With DFT-r2SCAN, we obtain for an O atom (bonded to 1 In, 1 Ga and 1 Zn; 3.56 Å from the defect) at an O vacancy holding one H (charge +1; as H on metal; the missing O was bonded to 1 Ga and 2 Zn; nearest metals Ga at 1.7 Å, Zn at 2.0 Å, Ga at 3.0 Å, Zn at 3.1 Å and Ga at 3.7 Å) in amorphous InGaZnO4 of low density (5.53 g/cm³) (remark: not checked against measurements; a learned potential made the glass; without the cell's charged background, about 0.2 eV higher per unit of positive charge; with the core hole its sign may differ) an O 1s binding energy shift without final-state effects, relative to the O average in the defect-free film of -0.32 eV and a change in the atom's initial-state O 1s binding energy on introducing the defect of 0.22 eV.